First-principles data

compound	space group	theory	result
CsCuF<sub>4</sub>Rb	Cmcm	r2SCAN+U	field gradient Vzz (Cs) -0.53 ×10²¹ V/m²; field gradient's asymmetry (Cs) 0.64; quadrupole coupling size (Cs) 0.044 MHz; highest NQR line (Cs) 0.009 MHz; field gradient Vzz (Rb) 0.94 ×10²¹ V/m²; field gradient's asymmetry (Rb) 0.08
S<sub>4</sub>TaTl<sub>3</sub>	I-43m	r2SCAN+rVV10	field gradient Vzz (Tl) -13.9 ×10²¹ V/m²; field gradient's asymmetry (Tl) 0.00; field gradient Vzz (Ta) 0.00 ×10²¹ V/m²; field gradient Vzz (S) -2.38 ×10²¹ V/m²; field gradient's asymmetry (S) 0.00; quadrupole coupling size (S) 4.00 MHz